Simulation summary

Formula, Symmetry, System, Method, Result
FeSbO₄, "I4₁md, #109", ferromagnetic, mBEEF, magnetic moment per atom 0.50 μ_B/atom
Ti₄SnS₁₀, "C2/m, #12", -, BEEF-vdW, calculated minimum direct band gap 0.324 eV